First-principles data

According to scalar-relativistic Hartree-Fock, a neutral Ca atom interacting with a neutral Ru atom in vacuum (most stable electronic state found, E = 0 for the dissociated atoms) (remark: not checked against measurements) has an interaction energy (2 Å apart) of 2.970 eV.